DFT results

We ran r2SCAN+rVV10 on the reaction Al* + 3 F* + H2(g) → Al vacancy + AlHF2(g) + HF(g) at a top Al atom (originally bonded to 6 F) on (011̄2) surface of α-AlF₃ at its hexacoordinate site (1.92 nm² slab cell) (remark: this method missed its lab check on which materials etch) and found that its overall energy of reaction per atom etched is 7.38 eV.